First-principles data

* amorphous Si3N4 with 4.3×10¹⁴ cm⁻² NH2 and 4.3×10¹⁴ cm⁻² NH, reaction [CHO2]* + Ru(EtCp)2 → EtCp* + [CHO2]Ru(EtCp) (Ru(EtCp)2 = bis(ethylcyclopentadienyl)ruthenium) at a full inhibitor layer of HCOOH (bound by HCOOH + NH2* → CHO2* + NH3; 4.3 per nm²), lateral cell area 1.16 nm², under 10 Pa of gas: transition-state theory on rev-vdW-DF2//r²SCAN+rVV10 (remark: not checked against measurements; a higher saddle may lie on the way; from a constrained structure, not a true saddle; its edge-sharing tetrahedra may be unusually reactive; one patch of a glass that a learned potential made; the slab has a lower form; with estimated vibrations) log10(r_net / s⁻¹) per site at 150 °C, competing reactions neglected -39.3, log10(r_net / s⁻¹) per site at 250 °C, competing reactions neglected -32.0, log10(r_net / s⁻¹) per site at 350 °C, competing reactions neglected -27.1
* bare Ru(0001), reaction HfCp(NMe2)3 → Hf(C5H5)(NMe2)2* + NMe2* (HfCp(NMe2)3 = (cyclopentadienyl)tris(dimethylamido)hafnium) at a full inhibitor layer of acetic acid (bound by AcOH → C2H3O2* + ½ H2; 7.6 per nm²), less one molecule per cell,, 1.57 nm² cell, gas at 10 Pa: transition-state theory on optB88-vdW//r²SCAN+rVV10 (remark: not checked against measurements; from a constrained structure, not a true saddle; the final products' energy is unknown; with estimated vibrations) log10(r_net / s⁻¹) per site at 150 °C, competing reactions neglected -44.9, log10(r_net / s⁻¹) per site at 250 °C, competing reactions neglected -37.7, log10(r_net / s⁻¹) per site at 350 °C, competing reactions neglected -32.7
* hydroxylated monoclinic ZrO2(-111), with 4.5 bridging OH per nm², reaction O-H* + Hf(NMe2)4 → O-Hf(NMe2)3* + HNMe2 (Hf(NMe2)4 = tetrakis(dimethylamido)hafnium) at a full inhibitor layer of butanal (bound by butanal + H* → C4H9O*; 3.0 per nm²), less one molecule per cell,, 1.33 nm² cell, gas at 10 Pa: transition-state theory on rev-vdW-DF2//r²SCAN+rVV10 (remark: not checked against measurements; an unconfirmed saddle; the separated products may be too high; with estimated vibrations) log10(r_net / s⁻¹) per site at 150 °C, competing reactions neglected 3.3, log10(r_net / s⁻¹) per site at 250 °C, competing reactions neglected 1.1, log10(r_net / s⁻¹) per site at 350 °C, competing reactions neglected -0.3
* amorphous HfO2 surface bearing 6.7 OH groups per nm², reaction C3H9OSi* + H* → C3H10OSi at a full inhibitor layer of (diethylamino)trimethylsilane (bound by SiMe3(NEt2) + H* → SiC3H9* + C4H11N; 2.5 per nm²), 1.19 nm² supercell: transition-state theory on ωB97M-V//r²SCAN+rVV10 (remark: r2SCAN+rVV10 missed its lab check on layers' densities and losses; one patch of a glass that a learned potential made; the loss may only thin the layer) log10(r_net / s⁻¹) per site at 150 °C, competing reactions neglected -4.1, log10(r_net / s⁻¹) per site at 250 °C, competing reactions neglected 0.4, log10(r_net / s⁻¹) per site at 350 °C, competing reactions neglected 3.3, log10(r_net / s⁻¹) per site at 450 °C, competing reactions neglected 5.0
* amorphous TiO2 surface bearing 4.1 OH groups per nm², reaction O-H* + HfCl4 → O-HfCl3* + HCl at a full inhibitor layer of butanethiol (bound by BuSH + OH* → C4H9S* + H2O; 2.7 per nm²), lateral cell area 1.46 nm², under 10 Pa of gas: transition-state theory on r²SCAN+rVV10 (remark: not checked against measurements; an unconfirmed saddle; one patch of a glass that a learned potential made; with estimated vibrations) log10(r_net / s⁻¹) per site at 150 °C, competing reactions neglected -2.0, log10(r_net / s⁻¹) per site at 250 °C, competing reactions neglected 1.4, log10(r_net / s⁻¹) per site at 350 °C, competing reactions neglected 3.5
* amorphous SiO2 with 4.1 OH per nm², reaction Ru(PhEt)(Et-chd) → Ru(PhEt)* + Et-chd (Ru(PhEt)(Et-chd) = (1-ethyl-1,4-cyclohexadiene)(ethylbenzene)ruthenium) at a full inhibitor layer of bis(dimethylamino)dimethylsilane (bound by SiMe2(NMe2)2 + H* → SiC4H12N* + C2H7N; 2.1 per nm²), 1.45 nm² cell, gas at 10 Pa: transition-state theory on rev-vdW-DF2//r²SCAN+rVV10 (remark: not checked against measurements; a spectator ligand has slipped on or left its metal; from a constrained structure, not a true saddle; one patch of a glass that a learned potential made; other bonds change too; the slab has a lower form; the true top may be higher; with estimated vibrations) log10(r_net / s⁻¹) per site at 150 °C, competing reactions neglected -30.5, log10(r_net / s⁻¹) per site at 250 °C, competing reactions neglected -25.1, log10(r_net / s⁻¹) per site at 350 °C, competing reactions neglected -21.4
* amorphous Al2O3 surface bearing 7.2 OH groups per nm², reaction O-[C4H12NSi]* + MoCp2H2 → O-MoH(C5H5)2* + [C4H12NSi]H (MoCp2H2 = bis(cyclopentadienyl)dihydridomolybdenum) at a full inhibitor layer of bis(dimethylamino)dimethylsilane (bound by SiMe2(NMe2)2 + H* → SiC4H12N* + C2H7N; 1.8 per nm²), lateral cell area 1.11 nm², under 10 Pa of gas: transition-state theory on HSE06-D3(BJ)//r²SCAN+rVV10 (remark: not checked against measurements; from a constrained structure, not a true saddle; one patch of a glass that a learned potential made; the separated products may be too high; the slab has a lower form; the true top may be higher; with estimated vibrations) log10(r_net / s⁻¹) per site at 150 °C, competing reactions neglected -28.9, log10(r_net / s⁻¹) per site at 250 °C, competing reactions neglected -23.5, log10(r_net / s⁻¹) per site at 350 °C, competing reactions neglected -19.8
* bare Cu(111), reaction RuO4 → RuO3* + O* at a full inhibitor layer of 2,2,6,6-tetramethyl-3,5-heptanedione (enol) (bound by Hthd → C11H19O2* + ½ H2; 1.3 per nm²), less one molecule per cell,, 1.48 nm² cell, gas at 10 Pa: transition-state theory on optB88-vdW//r²SCAN+rVV10 (remark: not checked against measurements; the inhibitors move aside, over an unknown barrier; the product can fall back, so it assumes a further step that takes 1 s; with estimated vibrations) log10(r_net / s⁻¹) per site at 150 °C, competing reactions neglected -7.3, log10(r_net / s⁻¹) per site at 250 °C, competing reactions neglected -5.8, log10(r_net / s⁻¹) per site at 350 °C, competing reactions neglected -4.7
* clean Mo(110), reaction Mo(CO)6 → Mo(CO)5* + CO* at a full inhibitor layer of butanethiol (bound by BuSH → C4H9S* + ½ H2; 5.9 per nm²), lateral cell area 1.54 nm², under 10 Pa of gas: transition-state theory on r²SCAN+rVV10 (remark: not checked against measurements; a higher saddle may lie on the way; from a constrained structure, not a true saddle; other bonds change too; the inhibitors move aside, over an unknown barrier; the top may be a constrained point on the way into the layer; with estimated vibrations) log10(r_net / s⁻¹) per site at 150 °C, competing reactions neglected -17.6, log10(r_net / s⁻¹) per site at 250 °C, competing reactions neglected -14.7, log10(r_net / s⁻¹) per site at 350 °C, competing reactions neglected -12.7
* clean Si(100)-p(2×2) with buckled dimers, reaction Ge2H6 → GeH3* + GeH3*, lateral cell area 1.18 nm², under 10 Pa of gas: transition-state theory on rev-vdW-DF2//r²SCAN+rVV10 (remark: this method missed its lab check on sticking probabilities; a lower path may exist; other bonds change too; with estimated vibrations) log10(r_net / s⁻¹) per site at 150 °C, competing reactions neglected 1.0, log10(r_net / s⁻¹) per site at 250 °C, competing reactions neglected 1.1, log10(r_net / s⁻¹) per site at 350 °C, competing reactions neglected 1.3, log10(r_net / s⁻¹) per site at 450 °C, competing reactions neglected 1.4
* TiN(111) surface with 1 ML of NH at the lattice positions of the next N layer, reaction N-H* + Hf(NMe2)4 → N-Hf(NMe2)3* + HNMe2 (Hf(NMe2)4 = tetrakis(dimethylamido)hafnium), lateral cell area 0.93 nm², under 10 Pa of gas: transition-state theory on rev-vdW-DF2//r²SCAN+rVV10 (remark: this method missed its lab check on sticking probabilities; crowded by its periodic images; includes a surface proton's move) log10(r_net / s⁻¹) per site at 150 °C, competing reactions neglected -6.2, log10(r_net / s⁻¹) per site at 250 °C, competing reactions neglected -6.0, log10(r_net / s⁻¹) per site at 350 °C, competing reactions neglected -5.8, log10(r_net / s⁻¹) per site at 450 °C, competing reactions neglected -5.6
* amorphous Si2N2O surface terminated with 1.7 NH2, 3.4 OH and 3.4 NH groups per nm², reaction N-H* + SiMe3(NMe2) → N-SiMe3* + HNMe2 (SiMe3(NMe2) = (dimethylamino)trimethylsilane), lateral cell area 1.18 nm², under 10 Pa of gas: transition-state theory on r²SCAN+rVV10 (remark: this method missed its lab check on sticking probabilities; its edge-sharing tetrahedra may be unusually reactive; one patch of a glass that a learned potential made; the slab has a lower form; with estimated vibrations) log10(r_net / s⁻¹) per site at 150 °C, competing reactions neglected -8.8, log10(r_net / s⁻¹) per site at 250 °C, competing reactions neglected -7.6, log10(r_net / s⁻¹) per site at 350 °C, competing reactions neglected -6.8, log10(r_net / s⁻¹) per site at 450 °C, competing reactions neglected -6.2
* model native oxide of Mo: a-MoO3, 4.1 OH nm⁻², reaction [C2H5O]* + Hf(NMe2)4 → NMe2* + [C2H5O]Hf(NMe2)3 (Hf(NMe2)4 = tetrakis(dimethylamido)hafnium) at a full inhibitor layer of ethanol (bound by EtOH + OH* → C2H5O* + H2O; 3.4 per nm²), less one molecule per cell,, lateral cell area 1.46 nm², under 10 Pa of gas: transition-state theory on HSE06-D3(BJ)//r²SCAN+rVV10 (remark: not checked against measurements; a higher saddle may lie on the way; a structure isn't fully relaxed; from a constrained structure, not a true saddle; its electronic state is in doubt; one patch of a glass that a learned potential made; with estimated vibrations) log10(r_net / s⁻¹) per site at 150 °C, competing reactions neglected 3.5, log10(r_net / s⁻¹) per site at 250 °C, competing reactions neglected 4.1, log10(r_net / s⁻¹) per site at 350 °C, competing reactions neglected 4.0
* clean W(110), reaction H2 → H* + H*, lateral cell area 1.13 nm², under 10 Pa of gas: transition-state theory on r²SCAN+rVV10 (remark: this method missed its lab check on barriers; assumes that the H is carried off; the adsorbed molecule has a nearly broken bond) log10(r_net / s⁻¹) per site at 150 °C, competing reactions neglected 5.3, log10(r_net / s⁻¹) per site at 250 °C, competing reactions neglected 5.2, log10(r_net / s⁻¹) per site at 350 °C, competing reactions neglected 5.2, log10(r_net / s⁻¹) per site at 450 °C, competing reactions neglected 5.1
* amorphous Ta2O5 surface bearing 4.7 OH groups per nm², reaction O-H* + Ru(EtCp)2 → O-Ru(EtCp)* + EtCpH (Ru(EtCp)2 = bis(ethylcyclopentadienyl)ruthenium) at a full inhibitor layer of butylphosphonic acid (bound by BuPO3H2 + OH* → PC4H10O3* + H2O; 4.7 per nm²), less one molecule per cell,, lateral cell area 1.27 nm², under 10 Pa of gas: transition-state theory on optB88-vdW//r²SCAN+rVV10 (remark: not checked against measurements; from a constrained structure, not a true saddle; one patch of a glass that a learned potential made; the reference layer relaxed to a lower form; the separated products may be too high; the slab has a lower form; with estimated vibrations) log10(r_net / s⁻¹) per site at 150 °C, competing reactions neglected -28.0, log10(r_net / s⁻¹) per site at 250 °C, competing reactions neglected -23.1, log10(r_net / s⁻¹) per site at 350 °C, competing reactions neglected -19.7